Calculated properties

| Formula | Space group | System | Theory | Result |
|---|---|---|---|---|
| monoclinic Ba3YSb3 | C2/c | Hf substitutional on Y, 1 in 4 | DFT-HSE06 | calculated largest eigenvalue gap in the neighborhood of the Fermi level 0.562 eV; calculated E_gap (HOMO-LUMO) 0.000 eV |
| hexagonal NbCrSi | P-62m | (10-10) facet, 5.7 Å film | HSEsol | magnetization M 0.54 μ_B/atom |